Calculated properties

crystal & symmetry & system & functional & remark & result & measured \\
\hline
Sr$_{2}$CN$_{2}$I$_{2}$ & C2/m, No. 12 & in the unit cell of Ba$_{2}$CN$_{2}$I$_{2}$ & GLLB-SC & - & calculated smallest direct gap 6.583 eV & - \\
AuAg$_{2}$ & C2/m, No. 12 & biaxially strained by -2.25% in the (001) plane & r2SCAN & - & density of states within about 0.2 eV of the Fermi level 0.244 states/eV per atom; energy relative to the unstrained cell 8.340 meV/atom; mean in-plane stress, positive in tension -3.755 GPa & - \\
BaGeO$_{3}$ & R$\bar{3}$, No. 148 & +1% biaxial (11$\bar{2}$0) strain at constant perpendicular cell length & HISS & - & calculated band gap 5.84 eV & - \\
MgCd$_{2}$S$_{2}$Se & I$\bar{4}$m2, No. 119 & - & LDA & - & volume 24.2 Å³/atom & - \\
Cu3Au-type ZnPt$_{3}$ & - & in the unit cell of MnPt$_{3}$ & HSE06 & - & calculated band gap 0.00 eV & - \\
Tl2SBr6 & Fm-3m & - & r2SCAN & - & mean electron mass 0.35 m_e & - \\
InFBrI & R3m, No. 160 & - & BEEF-vdW & - & mean electron mass 0.19 m_e & - \\
LiCd$_{2}$AlS$_{4}$ & I$\bar{4}$2m, No. 121 & - & PBEsol & - & elastic Debye temperature 273.2 K & - \\
InP & - & biaxially strained by -1% in the (110) plane & r²SCAN0 & - & calculated smallest direct gap 2.485 eV; energy relative to the unstrained cell 2.523 meV/atom; mean in-plane stress, positive in tension -1.516 GPa & unstrained InP (zincblende, F-43m): band gap = 1.34 eV (300 K, direct) \\
CuCN & R3m, No. 160 & - & GW (G0W0@r²SCAN) & - & calculated smallest direct gap 4.596 eV & - \\
HfSc$_{2}$Ru$_{3}$ & P4/mmm, No. 123 & - & HISS & - & calculated band gap 0.00 eV & - \\
AlBP$_{2}$ & P$\bar{4}$m2, No. 115 & biaxially strained by +0.5% in the (001) plane & r2SCAN & without LO-TO splitting & top optical phonon 669 cm-1 & - \\
CsScSe$_{2}$ & C2/c, No. 15 & - & HSEsol & - & calculated band gap 2.91 eV & - \\
Na2TlPBr6 & R-3 & - & r2SCAN & - & density 3.817 g/cm³; mean distance to the nearest neighbour 2.734 Å; lattice constant a 7.109 Å; lattice constant c 22.69 Å; mean distance from the Na site to its 6 nearest neighbours 2.949 Å & - \\
V$_{3}$Cu$_{2}$ & I4/mmm, No. 139 & - & HISS & - & density of states within about 0.2 eV of the Fermi level 0.482 states/eV per atom & - \\
Ag$_{2}$PbBr$_{4}$ & C2/m, No. 12 & +1.5% biaxial (010) strain at constant perpendicular cell length & MACE-MPA-0 (machine-learned potential) & without LO-TO splitting & top optical phonon 149 cm-1 & - \\